* orthorhombic Ca3Y3Ge4 (#38): r2SCAN ε2 at 3 eV excluding the intraband (Drude) term 13, ε2 at 5 eV excluding the intraband (Drude) term 7.8
* hexagonal indium zinc sulfide (#186): r2SCAN+rVV10 B/G ratio 2.50, longitudinal acoustic velocity 4.25 km s⁻¹, transverse elastic wave velocity vt 2.17 km s⁻¹, average acoustic velocity 2.43 km s⁻¹, Debye temperature 256 K, minimum lattice contribution to the thermal conductivity 0.60 W m⁻¹ K⁻¹
* tetragonal Cr3Pd12Cu (#123): r2SCAN B0 170 GPa
* cubic LaYInAl (#216): r2SCAN unscreened free-electron (Drude) plasma energy 3.61 eV, lowest bulk plasmon energy 12.39 eV, localized surface plasmon resonance quality factor −ε1/ε2 at 633 nm 0.19, total solar absorptance of an opaque surface 39 %, visible light transmittance of a 10 nm film 19 %, average interband ε₂ between 800 and 2500 nm 32
* monoclinic Ba2MnNpS6 (#12): r2SCAN me* 0.91 m_0
* G-phase V6Ni16Si7: r2SCAN magnetic moment 0.12 Bohr magnetons per atom
* orthorhombic Cd2At3Br (#25): r2SCAN+rVV10 a-axis hole mass mh,a 0.37 m_0, hole effective mass along the c axis 6.2 m_0, effective mass of holes in the b direction 10 m_0
* CaZr2IrO8 (Cmmm): r2SCAN formation energy relative to the convex hull 94 meV atom⁻¹, atomisation energy per atom 6.21 eV per atom, D_calc 5.89 g/cm^3, SOC-corrected formation energy -2.610 eV per atom
* Sr2Pd4Sn3 (Cmce): r2SCAN ε2 at 0.5 eV excluding the intraband (Drude) term 83, ε2 at 0.75 eV excluding the intraband (Drude) term 53, ε2 at 1 eV excluding the intraband (Drude) term 35, ε2 at 1.25 eV excluding the intraband (Drude) term 24, ε2 at 1.5 eV excluding the intraband (Drude) term 20, ε2 at 2 eV excluding the intraband (Drude) term 10
* Ra2OCl2 (Ibam): r2SCAN+rVV10 formation enthalpy -2.86 eV per atom
* FeCoRhIr (Pmmm): r2SCAN main component Vzz of the EFG tensor at Rh 4.11 ×10²¹ V/m², η of the EFG at Rh 0.35
* CaCu3Se3 (R-3): r2SCAN shear modulus μ 22.5 GPa, Young's modulus 59.6 GPa, Poisson's ratio σ 0.32, D_calc 5.48 g/cm^3, inverse volume compressibility 55.7 GPa, universal elastic anisotropy (AU) 0.84
* CsPbTaO4 (P21/m): r2SCAN+rVV10 energy spacing of the two uppermost valence bands 0.08 eV
* orthorhombic Sc2PdB6 (#55): r2SCAN DOS at EF 0.30 per eV per atom
* tetragonal LaIrAsO (#129): r2SCAN cell volume per atom 18.2 Å³/atom
* tetragonal ZrPd6Ag (#123): r2SCAN average interband ε₂ between 800 and 2500 nm 23
* triclinic Ba3Cr2O7 (#2): r2SCAN+U B/G ratio 1.80, longitudinal acoustic velocity 5.19 km s⁻¹, transverse elastic wave velocity vt 2.93 km s⁻¹, average acoustic velocity 3.26 km s⁻¹, Debye temperature 405 K, minimum lattice contribution to the thermal conductivity 1.1 W m⁻¹ K⁻¹
* orthorhombic Mg3MnN3 (#63): r2SCAN cell volume per atom 11.5 Å³/atom
* cubic Co4AuSe8 (#216): r2SCAN main component Vzz of the EFG tensor at Co -0.35 ×10²¹ V/m², η of the EFG at Co 0.00, absolute value of eQV_zz/h at the cobalt nucleus 3.51 MHz, highest Co NQR frequency 0.753 MHz, main component Vzz of the EFG tensor at Au 0.00 ×10²¹ V/m²
* triclinic LaSe2Br2 (#2): HSE06 calculated E_gap 1.13 eV
* triclinic BaRh(SO4)2 (#2): HSE06 calculated minimum direct band gap 3.65 eV
* triclinic C11H11IN2O2 (#2): r2SCAN+rVV10 mean Bader basin volume V_Bader of C 9.6 Å^3, mean Bader basin volume V_Bader of H 6.1 Å^3, mean Bader basin volume V_Bader of O 17.5 Å^3, mean Bader basin volume V_Bader of N 12.4 Å^3, mean Bader basin volume V_Bader of I 43.4 Å^3
* monoclinic CoZr4S8 (#12): r2SCAN DOS at EF 0.32 per eV per atom
* monoclinic CrSO4·3H2O (#9): r2SCAN+U formation energy relative to the convex hull 62 meV atom⁻¹, D_calc 2.41 g/cm^3